Simulation summary

compound	symmetry	functional	Hf–Ge nearest-neighbor distance [Å]	Hf–Nb nearest-neighbor distance [Å]
Hf2NbGe	P4/mmm	r2SCAN	2.90	2.94